{"formula": "hydroxylated (0001) surface of α-quartz SiO₂ with 9.7 geminal silanol groups nm⁻²", "case": "etch step (*O)SiF3 + HF(g) → *OH + SiF4(g) (HF breaking the last Si-O back bond, with a neighbouring group of the surface as the proton's relay; once the site has reacted with 1 HF), 1.44 nm² slab cell", "xc": "RPBE//r2SCAN+rVV10", "remark": "r2SCAN+rVV10 missed its lab check on barriers; a higher saddle may lie on the way", "activation energy from the adsorbed state [eV]": 1.33, "ETS − E_separated reactants [eV]": 1.06, "reverse barrier from the adsorbed products [eV]": 1.84}
{"formula": "otherwise H-covered Si(001)-2×1 with unrebonded SB steps", "case": "reaction AsH2* + H* → AsH* + H2(g) (elimination from an adsorbed fragment; the group's H leaves with the other site's H, and its As atom bonds to that site) at two neighbouring atoms of a step's edge (Si-AsH2 and Si-H), 4.73 nm² cell", "xc": "HSE06-D3(BJ)//r2SCAN+rVV10", "remark": "not checked against measurements", "activation barrier from the start of the path [eV]": 2.04, "reverse barrier from the adsorbed products [eV]": 1.15}